DFT results

| Compound | Space group | Method | DOS within ~0.4 eV of E_F [states/eV per atom] |
|---|---|---|---|
| GeC3Si12 | I-4m2 | DFT (PBE) | 0.109 |
| Ti2CdPb | Pmmm | WC | 0.929 |